First-principles data

rhombohedral SnBiP2 (space group R-3m, no. 166) by r2SCAN → Bi 6p-band center vs. E_F (occupied states) -4.07 eV, electron occupation of the 3p subshell per phosphorus atom 3.7, P 3p-band center vs. E_F (occupied states) -3.17 eV
monoclinic Ag5In2Cl12 (space group C2/m, no. 12) by r²SCAN+rVV10 → Cl 3p-band center vs. E_F (occupied states) -3.27 eV
rhombohedral Bi3Te4 (space group R-3m, no. 166) by r²SCAN+rVV10 → Te 5p-band center vs. E_F (occupied states) -3.26 eV
orthorhombic CoSbTe3 (space group Pnma, no. 62) by r²SCAN+rVV10 → Te 5s-band center vs. E_F (occupied states) -11.73 eV, electron occupation of the 5p subshell per tellurium atom 4.2, Te 5p-band center vs. E_F (occupied states) -3.46 eV
rhombohedral Sc2InC (space group R-3m, no. 166) by r2SCAN → C 2p-band center vs. E_F (occupied states) -2.03 eV
HfV3C2As2 (space group P3m1) by r2SCAN → As 4s-band center vs. E_F (occupied states) -11.82 eV, electron occupation of the 4p subshell per arsenic atom 3.6, As 4p-band center vs. E_F (occupied states) -4.01 eV
monoclinic Ba2Al2Ge2P (space group C2/m, no. 12) by r2SCAN → Ge 4p-band center vs. E_F (occupied states) -1.75 eV, electron occupation of the 3p subshell per phosphorus atom 4.5, P 3p-band center vs. E_F (occupied states) -2.22 eV
hexagonal CuSnP (space group P-6m2, no. 187) by r2SCAN → P 3p-band center vs. E_F (occupied states) -3.66 eV
Y4SbAs2P (space group P2/m) by r²SCAN+rVV10 → As 4s-band center vs. E_F (occupied states) -10.46 eV, electron occupation of the 4p subshell per arsenic atom 4.0, As 4p-band center vs. E_F (occupied states) -2.36 eV, electron occupation of the 3p subshell per phosphorus atom 4.0, P 3p-band center vs. E_F (occupied states) -2.30 eV
rhombohedral La8Sb3PTe4 (space group R-3m, no. 166) by r²SCAN+rVV10 → Te 5p-band center vs. E_F (occupied states) -3.72 eV
hexagonal Sc4CuAuC2 (space group P-6m2, no. 187) by r2SCAN → C 2p-band center vs. E_F (occupied states) -2.29 eV
orthorhombic Ba2SiAs3 (space group Cmce, no. 64) by r²SCAN+rVV10 → As 4p-band center vs. E_F (occupied states) -1.63 eV
In4SnBi4 (space group I4/m) by r²SCAN+rVV10 → Sn 5p-band center vs. E_F (occupied states) -3.20 eV, electron occupation of the 6s subshell per bismuth atom 1.8, Bi 6s-band center vs. E_F (occupied states) -10.69 eV, electron occupation of the 6p subshell per bismuth atom 3.0, Bi 6p-band center vs. E_F (occupied states) -2.75 eV
monoclinic La6AsP2Se3 (space group C2/m, no. 12) by r²SCAN+rVV10 → As 4p-band center vs. E_F (occupied states) -2.54 eV, electron occupation of the 3p subshell per phosphorus atom 3.8, P 3p-band center vs. E_F (occupied states) -2.64 eV, electron occupation of the 4p subshell per selenium atom 4.5, Se 4p-band center vs. E_F (occupied states) -4.14 eV
hexagonal InTaSe2 (space group P-6m2, no. 187) by r2SCAN → Se 4p-band center vs. E_F (occupied states) -3.58 eV
hexagonal V4SnGeC2 (space group P-6m2, no. 187) by r2SCAN → Ge 4s-band center vs. E_F (occupied states) -9.05 eV, electron occupation of the 4p subshell per germanium atom 2.9, Ge 4p-band center vs. E_F (occupied states) -3.63 eV, electron occupation of the 2p subshell per carbon atom 3.3, C 2p-band center vs. E_F (occupied states) -4.59 eV